{"compound": "LiCu3Ge2O6", "space_group": "C2/m", "method": "HSE06", "calculated E_g (direct) [eV]": 2.48, "calculated E_g (with SOC) [eV]": 2.48, "volumetric mass density [g/cm^3]": 5.81, "formation energy with respect to competing phases [meV per atom]": -21}